{"compound": "YAlTiO5 (yttrium aluminum titanium oxide)", "space_group": "Pbam, No. 55", "method": "r2SCAN meta-GGA", "total (electronic + ionic) dielectric constant": 15.0}
{"compound": "YMgScSe4 (yttrium magnesium scandium selenide)", "space_group": "Imma, No. 74", "method": "r²SCAN and r²SCAN+rVV10", "total (electronic + ionic) dielectric constant": 13.5}
{"compound": "SrCa3V4O12 (strontium calcium vanadium oxide)", "space_group": "Pm, No. 6", "method": "r²SCAN+U and HSE06", "total (electronic + ionic) dielectric constant": 61.6}
{"compound": "DyPtSb (dysprosium platinum antimonide)", "space_group": "F-43m, No. 216", "method": "r2SCAN meta-GGA", "total (electronic + ionic) dielectric constant": 19.4}
{"compound": "aluminum oxide hydroxide (AlO(OH))", "space_group": "Cmc21, No. 36", "method": "r²SCAN and r²SCAN+rVV10", "total (electronic + ionic) dielectric constant": 7.2}
{"compound": "Gd3BiO7 (gadolinium bismuth oxide)", "space_group": "P-1, No. 2", "method": "r²SCAN and HSE06", "total (electronic + ionic) dielectric constant": 18.1}
{"compound": "tungsten difluoride dioxide (WO2F2)", "space_group": "Pmc21, No. 26", "method": "r²SCAN and r²SCAN+rVV10", "remark": "has imaginary modes", "total (electronic + ionic) dielectric constant": 5.6}
{"compound": "Ca4P6N12S", "space_group": "I-43m, No. 217", "method": "r2SCAN meta-GGA", "total (electronic + ionic) dielectric constant": 10.9}
{"compound": "O3-NaScO2", "method": "r2SCAN meta-GGA", "total (electronic + ionic) dielectric constant": 14.6}
{"compound": "BiFe(BO3)2", "space_group": "R-3", "method": "r²SCAN+U and HSE06", "total (electronic + ionic) dielectric constant": 20.9}
{"compound": "Rb2PuO2Cl4", "space_group": "C2/m, No. 12", "method": "r²SCAN+rVV10 and HSE06", "total (electronic + ionic) dielectric constant": 5.4}
{"compound": "PdSi3P4", "space_group": "I-42m, No. 121", "method": "r2SCAN meta-GGA", "total (electronic + ionic) dielectric constant": 20.0}
{"compound": "Sr2GeO4", "space_group": "Fddd", "method": "r2SCAN meta-GGA", "total (electronic + ionic) dielectric constant": 8.4}
{"compound": "MgSc2Te4 (magnesium scandium telluride)", "space_group": "Fd-3m, No. 227", "method": "r²SCAN and r²SCAN+rVV10", "total (electronic + ionic) dielectric constant": 15.3}
{"compound": "Sr2BiNiO6 (strontium bismuth nickel oxide)", "space_group": "I4/m, No. 87", "method": "PBEsol+U", "total (electronic + ionic) dielectric constant": 24.9}
{"compound": "Cs2NaMnF6", "space_group": "I4/mmm", "method": "r²SCAN+U and HSE06", "total (electronic + ionic) dielectric constant": 6.7}